First-principles data

When vacancy-mediated migration of lithium in tetragonal NTi2 (P42/mnm, #136) (on Ti's site, paired with a vacancy of Ti) is calculated with r2SCAN, the magnetic moment of Li (at the transition state) is 0.0 μB, the relaxation volume (at the transition state) is -3.8 Å³ and the shortest Li-N distance (at the transition state) is 2.02 Å.